{"formula": "TiZr2TaSe8", "sg": "P2/m, No. 10", "xc": "DFT (LDA)", "V/N [Å3/atom]": 22.0}
{"formula": "Ga4As3Bi", "sg": "P-43m, No. 215", "xc": "DFT-HSE06", "V/N [Å3/atom]": 24.8}
{"formula": "BaCa3Sb2O", "sg": "I4mm, No. 107", "xc": "DFT-HSE06", "V/N [Å3/atom]": 28.5}
{"formula": "YAl2InN4", "sg": "P2/m, No. 10", "xc": "PET-OMat-S+D3(BJ) (machine-learned potential)", "V/N [Å3/atom]": 10.8}
{"formula": "CoNiCu3", "sg": "I4mm, No. 107", "xc": "DFT-PBEsol", "V/N [Å3/atom]": 10.9}
{"formula": "W3Pd", "sg": "Pm-3n", "xc": "PET-OMat-S (machine-learned potential)", "V/N [Å3/atom]": 15.9}
{"formula": "Rh4InSn6", "sg": "I-42m", "xc": "DFT-PBEsol", "V/N [Å3/atom]": 20.7}
{"formula": "Mn2AsSb", "sg": "P-6m2, No. 187", "xc": "DFT-r2SCAN", "V/N [Å3/atom]": 19.7}
{"formula": "Pd5Ag", "sg": "C2/m, No. 12", "xc": "MACE-MPA-0 (machine-learned potential)", "V/N [Å3/atom]": 15.9}
{"formula": "Ru3Co5", "sg": "Pmm2, No. 25", "xc": "MACE-MPA-0 (machine-learned potential)", "V/N [Å3/atom]": 12.1}
{"formula": "IrPt7Ni2", "sg": "Cm", "xc": "SevenNet-l3i5 (machine-learned potential)", "V/N [Å3/atom]": 14.7}
{"formula": "Nb4Co3Ir", "sg": "Pm, No. 6", "xc": "MACE-MPA-0 (machine-learned potential)", "V/N [Å3/atom]": 15.1}
{"formula": "La2GaTe", "sg": "Cmcm", "xc": "DFT-PBEsol", "V/N [Å3/atom]": 30.1}
{"formula": "ZrTaCSn", "sg": "P-3m1, No. 164", "xc": "PET-OMAD-S (machine-learned potential)", "V/N [Å3/atom]": 16.4}
{"formula": "La4CoBi2", "sg": "Cmmm, No. 65", "xc": "DFT-HSE06", "V/N [Å3/atom]": 30.7}
{"formula": "La2Ru2SnSi", "sg": "P4mm", "xc": "DFT-r2SCAN", "V/N [Å3/atom]": 23.3}